HSE06 on r2SCAN geometries run on a-InGaZnO (In:Ga:Zn = 1:4:1), O atom (bonded to 3 Ga at 1.90 to 1.95 Å), pristine structure from quench run 7 (remark: such values missed their lab check; a learned potential made the glass) finished: nuclear quadrupole coupling constant C_Q of ¹⁷O = 6.20 MHz
HSE06 on r2SCAN geometries run on amorphous Ga-Zn oxide (Ga:Zn = 2:1), O atom (bonded to 3 Ga; 3.37 Å from the defect) at interstitial H (charge -1; as a hydroxyl; nearest metals Ga at 2.4 Å, Zn at 2.7 Å, Ga at 2.7 Å, Ga at 3.0 Å and Zn at 3.1 Å) (remark: such values missed their lab check; a learned potential made the glass; metals trap two of the electrons) finished: nuclear quadrupole coupling constant C_Q of ¹⁷O = 5.86 MHz
DFT (r2SCAN) run on a-InGaZnO4 model prepared by cooling at 270 K/ps, O atom (bonded to 4 Zn; 2.90 Å from the defect) at an O vacancy (charge +2; the missing O was bonded to 1 In, 1 Ga and 1 Zn; nearest metals Zn at 1.9 Å, In at 2.2 Å, Zn at 2.5 Å, Ga at 3.1 Å and Zn at 3.4 Å) (remark: such values missed their lab check; a learned potential made the glass; includes a lasting rearrangement of the glass) finished: nuclear quadrupole coupling constant C_Q of ¹⁷O = 2.41 MHz, quadrupolar asymmetry = 0.67
HSE06 on r2SCAN geometries run on amorphous In-Ga oxide (In:Ga = 1:2), O atom (bonded to 1 In and 2 Ga; 2.91 Å from the defect) at interstitial H (charge +1; as a hydroxyl; nearest metals Ga at 2.3 Å, Ga at 2.5 Å, Ga at 2.6 Å, In at 2.8 Å and In at 2.9 Å) (remark: such values missed their lab check; a learned potential made the glass) finished: nuclear quadrupole coupling constant C_Q of ¹⁷O = 6.22 MHz
LAK on r2SCAN geometries run on amorphous In-Ga oxide (In:Ga = 1:5), O atom (bonded to 3 Ga; 2.15 Å from the defect) at an O vacancy (charge +2; the missing O was bonded to 1 In and 2 Ga; nearest metals Ga at 2.4 Å, Ga at 2.6 Å, In at 2.6 Å, In at 3.0 Å and Ga at 3.1 Å) (remark: such values missed their lab check; a learned potential made the glass; includes a lasting rearrangement of the glass) finished: nuclear quadrupole coupling constant C_Q of ¹⁷O = 5.29 MHz
LAK on r2SCAN geometries run on a-InGaZnO (In:Ga:Zn = 2:3:1), O atom (bonded to 1 In, 2 Ga and 1 Zn; 2.37 Å from the defect) at an O vacancy with one H 2.9 Å away (charge -1; as H on metal; the missing O was bonded to 2 In and 2 Ga; the metals nearest to the vacant site are Zn at 0.9 Å, In at 2.2 Å, In at 2.4 Å, Ga at 2.6 Å and Zn at 3.4 Å) (remark: such values missed their lab check; a learned potential made the glass; metals trap two of the electrons, and in HSE06 such forms are almost never as stable as charge +1) finished: nuclear quadrupole coupling constant C_Q of ¹⁷O = -3.83 MHz
LAK on r2SCAN geometries run on amorphous In-Zn-O with In:Zn = 2:1, O atom (bonded to 1 In and 3 Zn; 3.76 Å from the defect) at an O vacancy holding one H (charge +1; as H on metal; the missing O was bonded to 3 In and 1 Zn; nearest metals In at 2.0 Å, Zn at 2.2 Å, In at 2.2 Å, In at 2.7 Å and Zn at 3.3 Å) (remark: such values missed their lab check; a learned potential made the glass; the sign means little, as η is near 1) finished: nuclear quadrupole coupling constant C_Q of ¹⁷O = -0.85 MHz
DFT (r2SCAN) run on amorphous Ga-Zn-O with Ga:Zn = 1:5, O atom (bonded to 4 Zn; 2.94 Å from the defect) at interstitial H (charge -1; as H on metal; nearest metals Zn at 1.6 Å, Zn at 1.7 Å, Zn at 2.4 Å, Zn at 2.4 Å and Zn at 3.0 Å) (remark: such values missed their lab check; a learned potential made the glass; usually not the lowest form at this charge) finished: nuclear quadrupole coupling constant C_Q of ¹⁷O = -3.26 MHz, quadrupolar asymmetry = 0.81
LAK on r2SCAN geometries run on amorphous In-Ga-O with In:Ga = 2:1, O atom (bonded to 2 In and 1 Ga; 3.83 Å from the defect) at interstitial H (charge +1; as a hydroxyl; nearest metals Ga at 2.5 Å, In at 2.7 Å, In at 2.8 Å, Ga at 3.1 Å and In at 3.1 Å) (remark: such values missed their lab check; a learned potential made the glass; includes a lasting rearrangement of the glass) finished: nuclear quadrupole coupling constant C_Q of ¹⁷O = 4.22 MHz